Simulation summary

Q: What does Boltzmann equation in r2SCAN+rVV10 give for CoPSe (space group Pbca)?
A: The wave-like tunneling fraction of the lattice thermal conductivity at 300 K from the Boltzmann transport equation with r2SCAN is 0.73 %, the ratio of κL in the most conductive direction to that in the least conductive at 300 K (Boltzmann transport, r²SCAN) is 1.31, the 300 K lattice thermal conductivity (LTC) in the lowest-κ direction from r2SCAN Boltzmann transport calculations is 22.11 W m-1 K-1, the mean fractional phonon linewidth at T = 300 K from r²SCAN Boltzmann transport calculations is 0.21 % and the orientation-averaged phonon thermal conductivity at 300 K from r²SCAN Boltzmann transport calculations is 26.47 W m-1 K-1.

Task: estimate the r2SCAN, from the Fermi surface result for RbSrNb2O6 (space group P4/mmm).
Answer: average plasma frequency ωp 3.80 eV

Task: estimate the DFT-PBEsol result for Hf4ZrN5 (space group I4/m).
Answer: bulk modulus B 282 GPa

Q: What does DFT-r2SCAN give for Zr3GeO (space group Cmcm)?
A: The G-modulus is 83 GPa and the elastic modulus is 212 GPa.

Task: estimate the Boltzmann equation in r2SCAN+U result for Cu4Mo5O17 (space group P-1).
Answer: coherence fraction κC/κL at 300 K (r2SCAN+U, BTE) 40.55 % and mean relative phonon linewidth at 300 K (BTE, r2SCAN+U) 5.45 %

Task: estimate the r2SCAN+rVV10 result for ZrHSe (space group P-6m2).
Answer: V/N 14 Å³ per atom

Task: estimate the DFT-r2SCAN result for MgHf4N5 (space group I4/m) (elements: metals).
Answer: lowest energy change on exchanging the positions of two dissimilar atoms 0.29 eV

Q: What does DFT-r2SCAN give for Rh3Te2 (space group Cmcm)?
A: The G-modulus is 56 GPa and the elastic modulus is 150 GPa.

Q: What does DFT-r2SCAN give for Mn2B3 (space group Cmcm) (remark: the magnetic order is undecided)?
A: The maximum local magnetic moment is 2.79 μB, the magnetisation μ0M is 0.00 T, the magnitude of the spin polarisation P at the Fermi energy is 0.00 % and the energy advantage of parallel spin alignment over the best alternative arrangement is -4 meV per magnetic atom.

Q: What does DFT-r2SCAN give for a (10-1)-oriented surface of PdS2 (space group C2/c) (remark: may be polar)?
A: The specific surface energy is 1.2 J m⁻².

Task: estimate the r2SCANh result for CaCdSi2P4 (space group I-4).
Answer: optical permittivity ε_opt 8.87, minimum optical phonon frequency at q = 0 81 cm⁻¹ and highest phonon frequency at Γ with the non-analytical term correction 540 cm⁻¹

Task: estimate the anisotropic Eliashberg theory in PBEsol result for AsTe2Se6 (space group C2/m).
Answer: superconducting critical temperature Tc (anisotropic Migdal–Eliashberg) 1.3 K

Q: What does r2SCAN+rVV10 give for NiRuP6 (space group C2/m)?
A: The ρ_calc is 4.66 g cm⁻³, the formation energy ΔEcp relative to the most competing phases is 36 meV per atom, the atomization energy per atom is 4.58 eV per atom and the density of states at the Fermi energy is 0.07 per eV per atom.

Task: estimate the DFT-r2SCAN result for KY2CuS4 (space group Cmcm).
Answer: G-modulus 35 GPa and elastic modulus 87 GPa

Task: estimate the DFT-r2SCAN result for In5S7 (space group C2/m).
Answer: 300 K resistivity of 8-nm-wide square nanowires from r2SCAN, corrected for spin-orbit interaction where applicable 62.5 μΩ·cm, Drude relaxation time at 300 K 9.13 fs, r2SCAN Ziman electron-phonon resistivity at 77 K, SOC-corrected where applicable 19.17 μΩ·cm, unscreened plasma frequency ωp from the r²SCAN functional 2.21 eV, phonon-limited TCR at 300 K (r2SCAN, including any SOC correction) 0.360 % per K and maximum-to-minimum directional resistivity ratio from r2SCAN with any spin-orbit coupling correction 43.69

Q: What does r2SCAN+U give for Li2VF4 (space group Imma)?
A: The magnetization M is 0.0 μB/atom.

Q: What does DFT-r2SCAN give for Sr3ZnTa2O9 (space group P-3m1)?
A: The ΔEf is -3.1 eV per atom.

Q: What does DFT-r2SCAN give for SnV4O12 (space group P-1)?
A: The optical permittivity ε_opt is 4.24, the minimum optical phonon frequency at q = 0 is 97 cm⁻¹ and the highest phonon frequency at Γ with the non-analytical term correction is 1096 cm⁻¹.

Q: What does DFT-r2SCAN give for a (210)-oriented surface of Mn8Ir (space group I4/mmm)?
A: The specific surface energy is 2.0 J m⁻².

Q: What does DFT-r2SCAN give for delafossite NdCuO2?
A: The LTC in the direction of easiest heat flow at 300 K from the phonon Boltzmann equation at the r2SCAN level is 7.16 W m-1 K-1.

Q: What does ensemble Monte Carlo (on r2SCAN's valleys corrected by HSE06) give for InSnO3 (space group P-31m)?
A: The electron peak velocity v_peak is 2.91 10⁷ cm/s, the electric field to reach 90% of the maximum electron drift velocity is 180 kV/cm, the μe along the field (Monte Carlo) is 370 cm2/V·s, the ensemble-averaged electron energy at a field strength of 100 kV/cm is 0.078 eV, the average electron velocity over the first 50 nm at 100 kV/cm is 1.77 10⁷ cm/s and the v_drift (electrons, F = 100 kV/cm) is 1.91 10⁷ cm/s.

Q: What does DFT-r2SCAN give for the (10-17) surface of Zr3VFe8 (space group R3m)?
A: The specific surface energy is 2.4 J m⁻².

Task: estimate the r2SCAN+rVV10, from the optical spectrum result for AgZn5 (space group P-62m).
Answer: free-carrier plasma frequency ωp 6.84 eV

Task: estimate the anisotropic Eliashberg theory in r2SCAN result for Ti8C2N3 (space group R-3m) (spin-orbit: if heavy).
Answer: r2SCAN superconducting critical temperature from the anisotropic Eliashberg equations with any spin–orbit coupling (SOC) correction applied 0.1 K

Task: estimate the DFT-r2SCAN result for CaMoN3 (space group C2/m).
Answer: V/N 14 Å³ per atom

Task: estimate the DFT-r2SCAN result for Sr3YIr8 (space group P-4m2).
Answer: avg. imaginary dielectric constant from band-to-band transitions (800–2500 nm) 58.1, mean absorption cross section per unit volume of a small sphere in water at wavelengths from 700 to 1350 nm 2.7 μm² per μm³ and mean absorption cross section per unit volume of a small sphere in water at wavelengths from 400 to 700 nm 13.9 μm² per μm³

Q: What does TASK give for CdZn4Se4S (space group Imm2)?
A: The calculated TASK lowest direct band gap minus fundamental band gap is 0.00 eV.

Q: What does DFT-r2SCAN give for a (10-10)-oriented surface of langasite-type Ca3Al3NbSi2O14?
A: The IP is 6.7 eV.

Q: What does r2SCAN+U give for Ca2NiWO6 (space group P21/c) (remark: without scattering by spins)?
A: The lattice thermal conductivity along the a axis at 300 K from the Boltzmann transport equation with r2SCAN+U is 5.08 W m-1 K-1, the r2SCAN+U phonon thermal conductivity in the b direction at 300 K from the Boltzmann transport equation is 4.68 W m-1 K-1, the κph ∥ c (300 K, BTE, r2SCAN with Hubbard U) is 5.24 W m-1 K-1, the lattice thermal conductivity along the most conductive direction at 300 K (BTE, r2SCAN+U) is 5.64 W m-1 K-1 and the average lattice thermal conductivity of the isotopically pure crystal at 300 K (BTE, r2SCAN+U) is 5.14 W m-1 K-1.

Task: estimate the DFT-r2SCAN result for alpha-Al2O3 (space group R-3c).
Answer: static k value 10
Measurements on it find a static permittivity of 9.6 (α, at 1 MHz).

Task: estimate the DFT-r2SCAN result for Na2NbF7 (space group P-1) (no spin).
Answer: ρ_calc 3.49 g cm⁻³ and atomization energy per atom 4.77 eV per atom

Task: estimate the AMSET without the carriers' screening of phonons (r2SCAN's bands fitted to HSE06's, with spin-orbit coupling) result for cinnabar (HgS).
Answer: electron mobility at 600 K (AMSET) 19 cm2/V·s, peak n-type thermoelectric power factor S²σ at 600 K from AMSET 6.4 μW/(cm K²), Seebeck coefficient calculated with AMSET at 600 K and an electron concentration of 10¹⁹ cm⁻³ -305 uV/K, peak n-type ZT at 600 K with an assumed lattice thermal conductivity 0.25, electron drift mobility along the second-best axis at T = 600 K from AMSET 15 cm2/V·s and inverse electron lifetime due to polar phonons in the impurity-free crystal at 600 K 211.9 per ps